DFT results

rVV10 gives a neutral missing F atom (site 2 of 3) in chromium oxytrifluoride (P41) (supercell size: 40 atoms) a total magnetic moment per cell of 9.001 μ_B and a highest spin moment of any atom of 1.934 μ_B.